Simulation summary

Compound & Case & Functional & Remark & (0/2-) defect level below the bottom of the conduction band [eV] & (0/-) defect level below the bottom of the conduction band [eV] & (-/2-) defect level below the bottom of the conduction band [eV] \\
\hline
an interstitial O2 molecule in amorphous InGaZnO4 (cooled at 3 K/ps) & at a site beside a void where it rests at charge 0 as a triplet O2 molecule, with O bonded to no metal, and O bonded to no metal & DFT (r2SCAN) & a learned potential made the glass; not checked against measurements, and a related check on crystals missed; one site in one model & 0.33 & 0.50 & 0.16 \\